Simulation summary

KLiZn<sub>3</sub>O<sub>4</sub> in Cm, no. 8 by DFT (r2SCAN) -> B<sub>0</sub> 93 GPa
Tl<sub>3</sub>S<sub>2</sub> in P2<sub>1</sub>, no. 4 by hybrid DFT (HSE06) -> calculated bandgap 1.7 eV
glaserite-type thallium molybdate in P-3m1, no. 164, gap: own, wavelength: 2000, pitch: 900, height: 1000 by Meep, on r2SCAN+rVV10 -> flat-lens zone efficiency at λ = 2000 nm 42.6 %
Ni<sub>2</sub>BiS in Pmma, no. 51 by DFT (r2SCAN) -> energy width of the hyperbolic regime 0.38 eV, CIE 1976 a,b chroma 7, L* colour parameter 71.7, a* (+ red, − green) -3, b* 6, minimum ħω_p over polarizations 1.78 eV
Hg7In in Fm-3m by DFT (r2SCAN) -> heat of formation 0.0 eV per atom
Tb<sub>3</sub>AuO<sub>6</sub> in P-1, no. 2 by r2SCANh (remark: 4f levels left out) -> calculated minimum direct band gap 3.29 eV, calculated SOC-corrected band gap 3.20 eV
Gd<sub>4</sub>SiS<sub>3</sub>(01-18) in R-3m, no. 166 by DFT (r2SCAN) -> work function φ 2.9 eV
Al<sub>4</sub>Bi<sub>3</sub>As in P-43m, no. 215 by r2SCAN+rVV10 -> volume 29 A^3/atom
La3AgO in Cmcm by DFT (r2SCAN) -> volume 26 A^3/atom
Hf5ZnSb3 in P63/mcm, (10-10) surface by DFT (r2SCAN) -> work function φ 4.2 eV
Ti3CuO in Cmcm by DFT (r2SCAN) -> calculated bandgap 0.0 eV
La<sub>3</sub>Sb<sub>2</sub>O(101) in Pnma, no. 62 by r2SCAN+rVV10 -> surface energy per unit area 0.8 J/m²
Cu2HfGa in P63/mmc, (10-10) surface by DFT-PBEsol -> work function φ 4.7 eV
Y<sub>3</sub>RuCu<sub>2</sub> in P-3m1, no. 164 by DFT (r2SCAN) -> total magnetic moment per atom 0.0 μB per atom
Cu<sub>4</sub>MnTe<sub>4</sub> in C2/m, no. 12 by DFT (r2SCAN) (remark: the magnetic order is undecided) -> total magnetic moment per atom 0.5 μB per atom
Ba2BiSbO6 in R-3 by hybrid DFT (HSE06) -> calculated bandgap 2.9 eV